We ran HSE06 (partly with r2SCAN force constants) + T-matrix and Boltzmann transport on C on O's site in monoclinic HfO2 [P21/c] (threefold O site, charge -2, no free-carrier scattering, 1e20 defects/cm³, averaged over directions) (remark: the same calculation in r2SCAN missed its lab check on dopants that give free carriers; the defect's scattering is probably a little low; the host's anharmonic force constants fit less well than usual) and found that its phonon heat conductivity at a temperature of 200 K is 16.3 W/mK, its phonon heat conductivity at a temperature of 400 K is 8.36 W/mK and its phonon heat conductivity at a temperature of 600 K is 5.84 W/mK. When interstitial sodium in zinc blende Ge₀.₅Si₀.₅ (ordered model, charge +1, no free-carrier scattering, 1e20 defects/cm³) is calculated with PBEsol (partly with r2SCAN force constants) + T-matrix and Boltzmann transport (remark: the same calculation in r2SCAN missed its lab check on dopants that give free carriers; the real, disordered material conducts heat much less well), the phonon heat conductivity at a temperature of 200 K is 111 W/mK, the phonon heat conductivity at a temperature of 400 K is 56.5 W/mK and the phonon heat conductivity at a temperature of 600 K is 38.1 W/mK. We ran PBEsol (partly with r2SCAN force constants) + T-matrix and Boltzmann transport on interstitial fluorine in alpha-Ge (charge -1, no free-carrier scattering, 1e20 defects/cm³) (remark: the same calculation in r2SCAN missed its lab check on dopants that give free carriers; the host's gap nearly or wholly closes in this functional) and found that its phonon heat conductivity at a temperature of 200 K is 62.2 W/mK, its phonon heat conductivity at a temperature of 400 K is 30.7 W/mK and its phonon heat conductivity at a temperature of 600 K is 19.9 W/mK. We ran r2SCAN + T-matrix and Boltzmann transport on substitutional nickel on the carbon site in β-SiC (neutral, 1e20 defects/cm³) (remark: this method missed its lab check; may not be converged in the phonon mesh) and found that its phonon heat conductivity at a temperature of 200 K is 180 W/mK, its phonon heat conductivity at a temperature of 400 K is 120 W/mK and its phonon heat conductivity at a temperature of 600 K is 92.1 W/mK. When bromine at a substitutional site in cubic diamond (C) (charge +1, no free-carrier scattering, 1e20 defects/cm³) is calculated with PBEsol (partly with r2SCAN force constants) + T-matrix and Boltzmann transport (remark: the same calculation in r2SCAN missed its lab check on dopants that give free carriers; from a small supercell, whose images affect the defect strongly; the force constants are rough), the phonon heat conductivity at a temperature of 200 K is 678 W/mK, the phonon heat conductivity at a temperature of 400 K is 398 W/mK and the phonon heat conductivity at a temperature of 600 K is 363 W/mK. We ran r2SCAN + T-matrix and Boltzmann transport on substitutional sodium on the gallium site in α-Ga₂O₃ [R3̄c] (charge -2, no free-carrier scattering, 1e20 defects/cm³, averaged over directions) (remark: this method missed its lab check on dopants that give free carriers; the defect's scattering is probably a little low) and found that its phonon heat conductivity at a temperature of 200 K is 24.9 W/mK, its phonon heat conductivity at a temperature of 400 K is 11.1 W/mK and its phonon heat conductivity at a temperature of 600 K is 7.30 W/mK. When interstitial tantalum in cubic BAs (charge +1, no free-carrier scattering, 1e20 defects/cm³) is calculated with PBEsol (partly with r2SCAN force constants) + T-matrix and Boltzmann transport (remark: the same calculation in r2SCAN missed its lab check on dopants that give free carriers; from a small supercell, whose images affect the defect strongly), the phonon heat conductivity at a temperature of 200 K is 86.3 W/mK, the phonon heat conductivity at a temperature of 400 K is 58.1 W/mK and the phonon heat conductivity at a temperature of 600 K is 47.6 W/mK. We ran HSE06 (partly with r2SCAN force constants) + T-matrix and Boltzmann transport on substitutional carbon on the gallium site in ZB GaAs (neutral, 1 unpaired electron, 1e20 defects/cm³) (remark: the same calculation in r2SCAN missed its lab check; leaves out scattering by the defect's spin or reorientation; the change in the bonds probably reaches beyond the atoms calculated; from a small supercell, whose images affect the defect strongly) and found that its phonon heat conductivity at a temperature of 200 K is 39.5 W/mK, its phonon heat conductivity at a temperature of 400 K is 22.6 W/mK and its phonon heat conductivity at a temperature of 600 K is 15.8 W/mK. When interstitial lithium in beta-Si₃N₄ [P6₃/m] (charge +1, no free-carrier scattering, 1e20 defects/cm³, averaged over directions) is calculated with r2SCAN + T-matrix and Boltzmann transport (remark: this method missed its lab check on dopants that give free carriers; the defect's scattering is probably a little low; this method makes the pure crystal's conductivity far too high; rough, as an atom is too loosely held to be harmonic), the phonon heat conductivity at a temperature of 200 K is 295 W/mK, the phonon heat conductivity at a temperature of 400 K is 120 W/mK and the phonon heat conductivity at a temperature of 600 K is 73.7 W/mK. We ran r2SCAN + T-matrix and Boltzmann transport on substitutional magnesium on the boron site in c-BP (charge -1, no free-carrier scattering, 1e20 defects/cm³) (remark: this method missed its lab check on dopants that give free carriers) and found that its phonon heat conductivity at a temperature of 200 K is 271 W/mK, its phonon heat conductivity at a temperature of 400 K is 126 W/mK and its phonon heat conductivity at a temperature of 600 K is 89.8 W/mK. We ran PBEsol (partly with r2SCAN force constants) + T-matrix and Boltzmann transport on As on In's site in zinc-blende InP [F-43m] (charge +2, no free-carrier scattering, 1e20 defects/cm³) (remark: the same calculation in r2SCAN missed its lab check on dopants that give free carriers; the defect's scattering is probably a little low) and found that its phonon heat conductivity at a temperature of 200 K is 41.0 W/mK, its phonon heat conductivity at a temperature of 400 K is 20.8 W/mK and its phonon heat conductivity at a temperature of 600 K is 13.4 W/mK. When interstitial zinc in diamond cubic Si (charge +1, 1 unpaired electron, no free-carrier scattering, 1e20 defects/cm³) is calculated with HSE06 (partly with r2SCAN force constants) + T-matrix and Boltzmann transport (remark: the same calculation in r2SCAN missed its lab check on dopants that give free carriers; leaves out scattering by the defect's spin or reorientation), the phonon heat conductivity at a temperature of 200 K is 118 W/mK, the phonon heat conductivity at a temperature of 400 K is 63.9 W/mK and the phonon heat conductivity at a temperature of 600 K is 45.2 W/mK. We ran PBEsol (partly with r2SCAN force constants) + T-matrix and Boltzmann transport on substitutional zinc on the boron site in c-BN (charge +1, 2 unpaired electrons, no free-carrier scattering, 1e20 defects/cm³) (remark: the same calculation in r2SCAN missed its lab check on dopants that give free carriers; the defect's scattering is probably a little low; leaves out scattering by the defect's spin or reorientation; rough, as its spin state depends on the k-points) and found that its phonon heat conductivity at a temperature of 200 K is 452 W/mK, its phonon heat conductivity at a temperature of 400 K is 280 W/mK and its phonon heat conductivity at a temperature of 600 K is 242 W/mK. We ran r2SCAN + T-matrix and Boltzmann transport on the Ga vacancy in rhombohedral ZnInGaO₄ (zinc indium gallium oxide) [R3m] (ordered model, charge -3, no free-carrier scattering, 1e20 defects/cm³, averaged over directions) (remark: this method missed its lab check on dopants that give free carriers; the defect's scattering is probably a little low; the real, disordered material conducts heat much less well; a lower structure may have been missed; this charge state may not be the stable one) and found that its phonon heat conductivity at a temperature of 200 K is 25.8 W/mK, its phonon heat conductivity at a temperature of 400 K is 13.0 W/mK and its phonon heat conductivity at a temperature of 600 K is 8.91 W/mK. We ran HSE06 (partly with r2SCAN force constants) + T-matrix and Boltzmann transport on substitutional nitrogen on the oxygen site in B1 MgO (charge -1, no free-carrier scattering, 1e20 defects/cm³) (remark: the same calculation in r2SCAN missed its lab check on dopants that give free carriers; the defect's scattering is probably a little low) and found that its phonon heat conductivity at a temperature of 200 K is 83.9 W/mK, its phonon heat conductivity at a temperature of 400 K is 37.7 W/mK and its phonon heat conductivity at a temperature of 600 K is 23.6 W/mK. We ran PBEsol (partly with r2SCAN force constants) + T-matrix and Boltzmann transport on substitutional zirconium on the aluminum site in 2H-AlN (charge +1, no free-carrier scattering, 1e20 defects/cm³, averaged over directions) (remark: the same calculation in r2SCAN missed its lab check on dopants that give free carriers; the defect's scattering is probably a little low) and found that its phonon heat conductivity at a temperature of 200 K is 178 W/mK, its phonon heat conductivity at a temperature of 400 K is 102 W/mK and its phonon heat conductivity at a temperature of 600 K is 73.2 W/mK.